- chalcopyrite zinc silicon phosphide: HSE06 with spin-orbit coupling where it matters, at 300 K electron density-of-states effective mass (HSE06) 0.42 m_e
- Cu2SiO3 (No. 63): HSE06 computed bandgap energy 3.3 eV
- Nb19Ge5 (P-3): r2SCAN shear modulus 77 GPa, Young's modulus E 201 GPa
- GeSiB5 (C2), (001) surface: r2SCAN+rVV10 surface energy γ 2.7 J m-2
- zinc germanium nitride(110) surface (No. 29): r2SCAN surface energy γ 1.8 J m-2
- V3BN (No. 63): r2SCAN total magnetic moment per atom 0.0 Bohr magnetons per atom
- Fe3Mg2Si3N8 (No. 1), double counting: fixed, bands: r2scan, kelvin: 600: r2SCAN+DMFT at 600 K with a fixed double counting, paramagnetic, with an assumed rate for phonons DMFT resistivity at 600 K 2770 μΩ-cm, Seebeck coefficient S of the paramagnetic phase at T = 600 K from DMFT -20 μV/K
- GaPt3Er4(001) surface (No. 25): r2SCAN surface energy γ 1.1 J m-2
- CuCoFe4 (No. 156): r2SCAN density ρ 8.25 g/cm3, energy relative to competing phases 101 meV atom⁻¹, atomisation energy per atom 4.54 eV atom⁻¹, electronic density of states at the Fermi level N(E_F) 0.58 per eV per atom
- SnHfRb2Cs6O8 (No. 7): HSE06 computed bandgap energy 4.0 eV
- Pd2ScGe (No. 225): r2SCAN volume 16 A^3/atom
- Heusler AlHfPd2 (No. 225): r2SCAN volume 16 A^3/atom